Formula & System & Theory & Remark & Adsorption Gibbs free energy ΔG$_{ads}$(T, p) at T = 200 °C and p = 10 Pa, harmonic approximation [eV] & Adsorption Gibbs free energy ΔG$_{ads}$(T, p) at T = 300 °C and p = 10 Pa, harmonic approximation [eV] & Adsorption Gibbs free energy ΔG$_{ads}$(T, p) at T = 400 °C and p = 10 Pa, harmonic approximation [eV] \\
\hline
CH$_{4}$ adsorbed on Ti$_{5}$Si$_{3}$(0001) exposing both Si and Ti atoms & - & rev-vdW-DF2 & this method missed its lab check on binding energies; the program warned about an electronic state & 0.70 & 0.89 & 1.07 \\
SiCl$_{2}$ adsorbate on the Si termination of HfSi(210) (axis convention b < c < a) & - & optB88-vdW//rev-vdW-DF2 & the same calculation in rev-vdW-DF2 missed its lab check on binding energies & -1.32 & -1.06 & -0.80 \\
CH$_{2}$NCCH on the Al/Cu-terminated η2-CuAl(001) surface, with a the longest and b the shortest cell axis & - & rev-vdW-DF2 & this method missed its lab check on binding energies & -2.03 & -1.73 & -1.44 \\
AlH2(iPr-amd) adsorbed on Al-terminated NiAl(100) & iPr-amd: N,N'-diisopropylacetamidinate & rev-vdW-DF2 & this method missed its lab check on binding energies; some starts fell apart, so it may be short-lived & -1.42 & -1.08 & -0.74 \\